Computed values

formula  symmetry  system  functional  remark  A_iso(⁶⁹Ga) [MHz]  ⁶⁹Ga anisotropic hyperfine parameter b (A∥ = a + 2b) [MHz]
gallium nitride (GaN)  -  gallium-on-nitrogen antisite defect, charge +3, spin 1/2, about Cs symmetry, nucleus: Ga with 3 N at 1.88 to 1.93 Å and 1 Ga at 2.38 Å, 2.38 Å from the atom with the most spin  PBEsol on HSE06 geometries  this charge is never the stable one; the isotropic part lacks core polarization  124  40.1
beta-gallium oxide  C2/m  gallium-site vacancy, charge -1, spin 1, on the Ga site with 4 O at a mean 1.84 Å, about C2h symmetry, nucleus: Ga with 6 O at 1.93 to 2.10 Å, 3.47 Å from the atom with the most spin, mean of 2 alike  DD-PBE0 on HSE06 geometries  the isotropic part lacks core polarization  -1.02  0.21